First-principles data

Compound & System & Method & Remark & Result \\
\hline
bare tungsten(110) & reaction EtI → C2H4* + I* + H* (in which further bonds part too; EtI = iodoethane), 1.13 nm² of surface per supercell & rev-vdW-DF2//r2SCAN+rVV10 & not checked against measurements; other bonds change too & reaction energy from the separated reactants to the adsorbed products -3.98 eV \\
β-Si$_3$N$_4$(0001) precovered with 6.0 F nm⁻² and 6.0 NH nm⁻², with a further 0.7 HF nm⁻² adsorbed & removal of one surface atom as SiF4(g), periodic surface cell, 1.50 nm² in area & HSE06//r2SCAN+rVV10 & not checked against measurements; an upper bound & removal energy at the easiest site found, with any ligands taken from the surface 5.28 eV \\